Relaxed structures from a DFT study of Ga on Zr's site next to Ga on Zr's site in ZrO2 (P21/c)

They can include metastable forms, forms that only their symmetry keeps from distorting, and reference structures, such as a clean host or a free molecule. Many lattices were held, and may come from another functional. Learned potentials proposed many of the starting structures, and made any amorphous part.

A supercell with the defect (2 Ga, 96 O and 46 Zr atoms, charge -1, net moment 1 μB), relaxed in HSE06:
144
Lattice="-4.2917 -10.4497 -5.2508 4.2917 -10.4497 5.2508 -11.1685 5.2249 5.2802" pbc="T T T"
Zr -3.379 -10.248 -3.712
O -4.943 -9.106 -2.737
O -4.495 -6.568 -2.476
O -4.521 -11.782 -2.411
O -2.604 -4.302 -1.856
O -2.613 -14.763 -1.837
O -7.77 -9.527 -1.829
O -2.602 -9.54 -1.822
Zr -6.077 -10.676 -1.478
Zr -6.045 -5.433 -1.507
Zr -3.812 -13.285 -1.075
Zr -3.809 -8.061 -1.089
Zr -8.97 -8.046 -1.087
O -2.097 -17.409 -0.794
O -7.28 -12.166 -0.759
O -2.094 -12.157 -0.767
O -12.451 -6.907 -0.756
O -7.256 -6.925 -0.775
O -2.103 -6.914 -0.771
O -0.233 -3.961 -0.156
O -0.237 -19.727 -0.14
O -5.371 -14.418 -0.111
O -0.234 -14.413 -0.126
O -10.534 -9.173 -0.117
O -5.37 -9.175 -0.107
O -0.215 -9.184 -0.115
O -10.535 -3.957 -0.102
O -5.359 -3.939 -0.119
O -10.092 -6.495 0.137
O -4.947 -11.727 0.174
O -4.928 -6.49 0.156
O -3.037 -13.967 0.806
O -8.196 -8.732 0.794
O -3.029 -8.745 0.797
O -13.374 -3.52 0.808
O -8.202 -3.506 0.813
O -3.026 -3.519 0.776
Zr -1.332 -18.079 1.117
Zr -6.532 -12.87 1.121
Zr -1.326 -12.842 1.119
Zr -11.67 -7.613 1.107
Zr -6.5 -7.604 1.124
Zr -1.325 -7.612 1.113
Zr -11.661 -2.385 1.116
Zr -6.495 -2.38 1.126
Zr -1.332 -2.371 1.147
Zr -4.24 -15.461 1.539
Zr 0.92 -15.442 1.513
Zr -9.409 -10.225 1.537
Zr -4.247 -10.227 1.546
Zr 0.948 -10.23 1.515
Zr -9.404 -5.002 1.545
Zr -4.243 -4.983 1.54
Zr 0.92 -4.981 1.504
Zr -4.253 0.216 1.546
O -2.533 -16.592 1.845
O -7.703 -11.362 1.845
O -7.688 -6.11 1.842
O -7.704 -0.881 1.848
O -2.53 -11.354 1.855
O -12.829 -6.122 1.893
O -2.537 -6.135 1.853
O -2.554 -0.907 1.889
O -5.808 -14.342 2.515
O -0.646 -14.326 2.504
O -10.977 -9.086 2.514
O -5.803 -9.1 2.512
O -0.585 -9.126 2.499
O -10.964 -3.855 2.528
O -5.804 -3.874 2.515
O -0.642 -3.888 2.507
O -5.813 1.355 2.504
O -5.369 -17.008 2.753
O -5.368 -11.797 2.781
O -0.184 -11.786 2.758
O -10.507 -11.709 2.793
O -10.505 -6.55 2.773
O -5.368 -6.552 2.805
O -0.203 -6.592 2.763
O -10.525 -1.293 2.78
O -5.375 -1.331 2.77
O 1.788 -9.635 3.349
O -3.472 -14.774 3.427
O -8.607 -14.742 3.428
O -8.632 -9.555 3.396
O -3.463 -9.534 3.418
O -8.646 -4.336 3.443
O -3.453 -4.305 3.405
O -8.674 0.943 3.425
Zr -6.949 -15.894 3.736
Zr -6.94 -10.692 3.74
Zr -1.77 -10.677 3.741
Zr -1.757 -5.461 3.733
Zr -6.966 -0.194 3.726
Zr -12.08 -10.67 3.76
Zr -6.955 -5.485 3.787
Zr -12.066 -5.447 3.765
Zr -12.087 -0.208 3.754
Zr 0.53 -8.111 4.138
Zr -9.852 -13.304 4.151
Zr -4.682 -13.283 4.174
Zr 0.54 -13.247 4.162
Zr -9.835 -8.076 4.151
Zr -4.697 -8.053 4.184
Zr -4.69 -2.861 4.18
Zr -9.831 -2.821 4.168
Zr -9.932 2.506 4.153
O -8.12 -7.006 4.414
O -8.141 -12.161 4.484
O -2.968 -12.158 4.479
O 2.233 -12.099 4.51
O -2.991 -6.908 4.491
O -8.137 -1.698 4.462
O -6.259 -9.216 5.119
O -1.068 -9.183 5.117
O -6.255 -4.002 5.135
O -10.956 -11.748 5.418
O -5.801 -11.729 5.403
O -0.634 -11.716 5.393
O -10.913 -6.502 5.416
O -0.625 -6.511 5.381
O -10.939 -1.273 5.412
O -5.803 -1.274 5.392
O -5.859 -6.598 5.5
O -10.865 3.84 5.609
O -9.042 -8.808 6
O -3.886 -8.766 6.02
O 1.269 -8.775 6.016
O -3.93 -3.556 6.047
O -9.048 -3.521 6.047
O -9.059 1.701 6.041
Ga -7.379 -7.836 6.159
Zr -2.215 -7.598 6.36
Zr -7.348 -2.361 6.377
Zr -5.131 -10.176 6.803
Zr -5.233 -5.046 6.848
O -8.466 -6.333 6.862
O -8.561 -11.359 7.125
O -3.469 -6.178 7.141
O -8.564 -0.899 7.12
O -6.655 -8.915 7.688
O -6.598 -3.711 7.723
O -6.413 -6.252 8.291
Ga -7.855 -5.403 9.219
